- KTa3S6 [P-62m], (0001) surface: PBEsol surface energy 0.25 J/m²
- Al10Re2Th [Cmcm], (1 1 0) slab: r2SCAN surface energy 1.65 J/m²
- SnAl2Cl8 [C2/c], (4 0 -1) slab: r2SCAN+rVV10 surface energy 0.12 J/m²
- boron subarsenide (B6As), (0001) slab: r2SCAN (remark: may be polar) surface energy 2.89 J/m²
- Sc3IrZn2 [P-3m1], (10-10) surface: r2SCAN surface energy 1.57 J/m²
- ordered BeSnAs1.5P0.5 [C2], (1 0 1) slab: r2SCAN+rVV10 surface energy 1.03 J/m²
- CdCu2SiTe2Se2 [C2], (1 0 0) slab: r2SCAN surface energy 0.28 J/m²
- Ca2AlPN4 [P21/m], (10-1) surface: r2SCAN surface energy 1.18 J/m²
- Ga3PdSr2 [P-6m2], (11-24) slab: r2SCAN surface energy 0.85 J/m²
- Ga2SrAs2O7 [R32], (0001) slab: r2SCAN surface energy 0.76 J/m²
- Sn3Ca5O [I4/mcm], (1 1 2) slab: r2SCAN surface energy 0.66 J/m²
- alpha-AlCaF5, (1 1 -2) slab: r2SCAN+rVV10 surface energy 0.60 J/m²
- BiHg8 [P-1], (0 0 1) slab: r2SCAN+rVV10 (remark: perhaps lowered by a distortion) surface energy 0.52 J/m²
- body-centered cubic SF6, (4 1 1) slab: r2SCAN+rVV10 (remark: perhaps lowered by a distortion) surface energy 0.05 J/m²
- In5CuSe4S4 [C2], (1 1 -1) slab: r2SCAN (remark: may be polar) surface energy 0.48 J/m²
- Sn2Pd4Ba [I4/mcm], (3 1 0) slab: r2SCAN surface energy 0.87 J/m²
- GaBeCuSe3 [I-42d], (1 0 7) slab: r2SCAN (remark: may be polar) surface energy 0.55 J/m²
- ScO2 [C2/m], (2 0 1) slab: r2SCAN surface energy 1.07 J/m²
- ScGe2 [Cmcm], (0 4 1) slab: LDA surface energy 1.46 J/m²
- Ga2Fe5Si [P4/mmm], (1 1 1) slab: r2SCAN surface energy 1.64 J/m²
- CaCu5 [P6/mmm], (21-31) surface: r2SCAN surface energy 1.37 J/m²
- CuHf [P4/nmm], (1 0 1) slab: r2SCAN+rVV10 surface energy 2.42 J/m²
- CdPbAg2Te3S [Cm], (0 0 1) slab: r2SCAN+rVV10 surface energy 0.34 J/m²
- SnGaNi [F-43m], (1 0 0) slab, spin polarization neglected: r2SCAN surface energy 1.27 J/m²
- Sn4Au4Ba3 [Immm], (1 0 1) slab: r2SCAN surface energy 0.64 J/m²
- Dy2O2(SO4) [C2/c], (101) surface: r2SCAN surface energy 0.84 J/m²
- ordered In1.5Ga0.5O3 [R-3], (11-23) slab: r2SCAN+rVV10 surface energy 1.50 J/m²
- pyrochlore Pt2Y2O7, (1 1 1) slab: r2SCAN (remark: may be polar) surface energy 1.72 J/m²
- Ba2Si3O8 [P2_1/c], (1 0 2) slab: r2SCAN+rVV10 surface energy 0.92 J/m²
- HfTi4Bi4 [I4/m], (120) surface: r2SCAN surface energy 0.57 J/m²
- MoV6 [R-3], (3-2-12) slab: r2SCAN surface energy 3.02 J/m²
- Sr2CdAs2 [Cmc21], (130) surface: r2SCAN surface energy 0.66 J/m²